Computed values

* lithium barium magnesium silicide Li2BaMg2Si2 (R-3m): r2SCAN+rVV10 ΔHf -0.37 eV per atom
* MoPt5Si (P4/mmm), (111) surface: r2SCAN meta-GGA specific surface energy 1.80 J/m^2